DFT results

Q: What does scalar-relativistic ωB97M-V give for a pair of neutral La and Pt atoms in vacuum (b = 0 trajectory on the lowest electronic state found, as a function of relative translational energy) (remark: not checked against measurements; lacks spin-orbit coupling, which matters here)?
A: The distance of closest approach r0 at E = 1 eV is 1.810 Å, the distance of closest approach r0 at E = 3 eV is 1.760 Å, the distance of closest approach r0 at E = 10 eV is 1.647 Å, the distance of closest approach r0 at E = 30 eV is 1.479 Å and the distance of closest approach r0 at E = 100 eV is 1.245 Å.

Q: What does scalar-relativistic LDA give for a pair of neutral Be and Au atoms in vacuum (b = 0 trajectory on the lowest electronic state found, as a function of relative translational energy) (remark: not checked against measurements)?
A: The distance of closest approach r0 at E = 1 eV is 1.477 Å, the distance of closest approach r0 at E = 3 eV is 1.404 Å, the distance of closest approach r0 at E = 10 eV is 1.249 Å, the distance of closest approach r0 at E = 30 eV is 1.050 Å, the distance of closest approach r0 at E = 100 eV is 0.812 Å and the distance of closest approach r0 at E = 300 eV is 0.595 Å.

Q: What does scalar-relativistic Hartree-Fock give for a pair of neutral Zn and Zr atoms in vacuum (b = 0 trajectory on the lowest electronic state found, as a function of relative translational energy) (remark: not checked against measurements)?
A: The distance of closest approach r0 at E = 1000 eV is 0.608 Å and the distance of closest approach r0 at E = 3000 eV is 0.4275 Å.

Q: What does scalar-relativistic r²SCAN give for a pair of neutral Y and Sb atoms in vacuum (b = 0 trajectory on the lowest electronic state found, as a function of relative translational energy) (remark: not checked against measurements)?
A: The distance of closest approach r0 at E = 1000 eV is 0.699 Å and the distance of closest approach r0 at E = 3000 eV is 0.4928 Å.

Task: estimate the scalar-relativistic PBE0 result for an isolated pair of neutral Be and Ar atoms (lowest electronic state found, head-on collision, by centre-of-mass energy) (remark: not checked against measurements).
Answer: distance of closest approach r0 at E = 1 eV 2.100 Å, distance of closest approach r0 at E = 3 eV 1.617 Å, distance of closest approach r0 at E = 10 eV 1.260 Å, distance of closest approach r0 at E = 30 eV 0.994 Å, distance of closest approach r0 at E = 100 eV 0.696 Å and distance of closest approach r0 at E = 300 eV 0.4515 Å

Q: What does scalar-relativistic CCSD(T) give for an isolated pair of neutral He and B atoms (lowest electronic state found, head-on collision, by centre-of-mass energy) (remark: not checked against measurements)?
A: The distance of closest approach r0 at E = 1000 eV is 0.0921 Å.

Q: What does scalar-relativistic MP2 give for an isolated pair of neutral Ar and La atoms (lowest electronic state found, head-on collision, by centre-of-mass energy) (remark: not checked against measurements)?
A: The distance of closest approach r0 at E = 1 eV is 2.520 Å, the distance of closest approach r0 at E = 10 eV is 1.834 Å, the distance of closest approach r0 at E = 30 eV is 1.505 Å, the distance of closest approach r0 at E = 100 eV is 1.162 Å, the distance of closest approach r0 at E = 300 eV is 0.866 Å and the distance of closest approach r0 at E = 1000 eV is 0.599 Å.

Task: estimate the scalar-relativistic MP2 result for a pair of neutral Ru and Lu atoms in vacuum (b = 0 trajectory on the lowest electronic state found, as a function of relative translational energy) (remark: not checked against measurements; far from CCSD(T), as second order isn't enough).
Answer: distance of closest approach r0 at E = 30 eV 1.343 Å

Task: estimate the scalar-relativistic LDA result for a pair of neutral Al and Rb atoms in vacuum (b = 0 trajectory on the lowest electronic state found, as a function of relative translational energy) (remark: not checked against measurements).
Answer: distance of closest approach r0 at E = 1 eV 2.268 Å, distance of closest approach r0 at E = 3 eV 2.000 Å, distance of closest approach r0 at E = 10 eV 1.647 Å, distance of closest approach r0 at E = 30 eV 1.338 Å, distance of closest approach r0 at E = 100 eV 1.007 Å and distance of closest approach r0 at E = 300 eV 0.726 Å

Task: estimate the scalar-relativistic PBE0 result for an isolated pair of neutral As and Pt atoms (lowest electronic state found, head-on collision, by centre-of-mass energy) (remark: not checked against measurements).
Answer: distance of closest approach r0 at E = 300 eV 0.918 Å, distance of closest approach r0 at E = 1000 eV 0.680 Å and distance of closest approach r0 at E = 3000 eV 0.503 Å

Task: estimate the scalar-relativistic ωB97M-V result for a pair of neutral Na and Sr atoms in vacuum (b = 0 trajectory on the lowest electronic state found, as a function of relative translational energy) (remark: not checked against measurements).
Answer: distance of closest approach r0 at E = 1000 eV 0.4775 Å and distance of closest approach r0 at E = 3000 eV 0.3112 Å

Q: What does scalar-relativistic PBE0 give for a pair of neutral He and Ir atoms in vacuum (b = 0 trajectory on the lowest electronic state found, as a function of relative translational energy) (remark: not checked against measurements; lacks spin-orbit coupling, which matters here)?
A: The distance of closest approach r0 at E = 1 eV is 1.609 Å, the distance of closest approach r0 at E = 3 eV is 1.306 Å, the distance of closest approach r0 at E = 10 eV is 1.089 Å, the distance of closest approach r0 at E = 30 eV is 0.887 Å and the distance of closest approach r0 at E = 100 eV is 0.661 Å.

Task: estimate the scalar-relativistic r²SCAN result for a pair of neutral K and Cd atoms in vacuum (b = 0 trajectory on the lowest electronic state found, as a function of relative translational energy) (remark: not checked against measurements).
Answer: distance of closest approach r0 at E = 1 eV 2.551 Å, distance of closest approach r0 at E = 3 eV 2.165 Å, distance of closest approach r0 at E = 10 eV 1.737 Å, distance of closest approach r0 at E = 30 eV 1.406 Å, distance of closest approach r0 at E = 100 eV 1.080 Å and distance of closest approach r0 at E = 300 eV 0.822 Å

Q: What does scalar-relativistic r²SCAN give for a pair of neutral Kr and Cd atoms in vacuum (b = 0 trajectory on the lowest electronic state found, as a function of relative translational energy) (remark: not checked against measurements)?
A: The distance of closest approach r0 at E = 1000 eV is 0.671 Å and the distance of closest approach r0 at E = 3000 eV is 0.4734 Å.

Task: estimate the scalar-relativistic PBE0 result for a pair of neutral Cu and Br atoms in vacuum (b = 0 trajectory on the lowest electronic state found, as a function of relative translational energy) (remark: not checked against measurements).
Answer: distance of closest approach r0 at E = 1 eV 1.649 Å, distance of closest approach r0 at E = 3 eV 1.581 Å, distance of closest approach r0 at E = 10 eV 1.436 Å, distance of closest approach r0 at E = 30 eV 1.242 Å, distance of closest approach r0 at E = 100 eV 1.001 Å and distance of closest approach r0 at E = 300 eV 0.797 Å

Q: What does scalar-relativistic CCSD(T) give for a pair of neutral Li and Hg atoms in vacuum (b = 0 trajectory on the lowest electronic state found, as a function of relative translational energy) (remark: not checked against measurements)?
A: The distance of closest approach r0 at E = 1 eV is 2.038 Å, the distance of closest approach r0 at E = 3 eV is 1.735 Å, the distance of closest approach r0 at E = 10 eV is 1.373 Å, the distance of closest approach r0 at E = 30 eV is 1.072 Å, the distance of closest approach r0 at E = 100 eV is 0.784 Å and the distance of closest approach r0 at E = 300 eV is 0.555 Å.

Task: estimate the scalar-relativistic PBE0 result for a pair of neutral Rb and Rh atoms in vacuum (b = 0 trajectory on the lowest electronic state found, as a function of relative translational energy) (remark: not checked against measurements).
Answer: distance of closest approach r0 at E = 1000 eV 0.659 Å and distance of closest approach r0 at E = 3000 eV 0.4689 Å

Task: estimate the scalar-relativistic PBE0 result for an isolated pair of neutral Sr and In atoms (lowest electronic state found, head-on collision, by centre-of-mass energy) (remark: not checked against measurements).
Answer: distance of closest approach r0 at E = 1 eV 2.459 Å, distance of closest approach r0 at E = 3 eV 2.208 Å, distance of closest approach r0 at E = 10 eV 1.862 Å, distance of closest approach r0 at E = 30 eV 1.535 Å, distance of closest approach r0 at E = 100 eV 1.199 Å and distance of closest approach r0 at E = 300 eV 0.933 Å

Task: estimate the scalar-relativistic CCSD(T) result for a pair of neutral Cd and Hg atoms in vacuum (b = 0 trajectory on the lowest electronic state found, as a function of relative translational energy) (remark: not checked against measurements).
Answer: distance of closest approach r0 at E = 1 eV 2.420 Å, distance of closest approach r0 at E = 3 eV 2.145 Å, distance of closest approach r0 at E = 10 eV 1.847 Å, distance of closest approach r0 at E = 30 eV 1.579 Å, distance of closest approach r0 at E = 100 eV 1.285 Å and distance of closest approach r0 at E = 300 eV 1.019 Å

Task: estimate the scalar-relativistic r²SCAN result for a pair of neutral Si and Tc atoms in vacuum (b = 0 trajectory on the lowest electronic state found, as a function of relative translational energy) (remark: not checked against measurements).
Answer: distance of closest approach r0 at E = 300 eV 0.761 Å, distance of closest approach r0 at E = 1000 eV 0.522 Å and distance of closest approach r0 at E = 3000 eV 0.3518 Å

Q: What does scalar-relativistic ωB97M-V give for a pair of neutral Al and V atoms in vacuum (b = 0 trajectory on the lowest electronic state found, as a function of relative translational energy) (remark: not checked against measurements)?
A: The distance of closest approach r0 at E = 1000 eV is 0.4301 Å and the distance of closest approach r0 at E = 3000 eV is 0.2788 Å.

Q: What does scalar-relativistic ωB97M-V give for a pair of neutral Rb and Re atoms in vacuum (b = 0 trajectory on the lowest electronic state found, as a function of relative translational energy) (remark: not checked against measurements)?
A: The distance of closest approach r0 at E = 300 eV is 0.942 Å, the distance of closest approach r0 at E = 1000 eV is 0.694 Å and the distance of closest approach r0 at E = 3000 eV is 0.512 Å.

Q: What does scalar-relativistic LDA give for an isolated pair of neutral Sc and Co atoms (lowest electronic state found, head-on collision, by centre-of-mass energy) (remark: not checked against measurements)?
A: The distance of closest approach r0 at E = 1000 eV is 0.506 Å and the distance of closest approach r0 at E = 3000 eV is 0.3398 Å.

Task: estimate the scalar-relativistic r²SCAN result for a pair of neutral Mn and Ge atoms in vacuum (b = 0 trajectory on the lowest electronic state found, as a function of relative translational energy) (remark: not checked against measurements).
Answer: distance of closest approach r0 at E = 1000 eV 0.538 Å and distance of closest approach r0 at E = 3000 eV 0.381 Å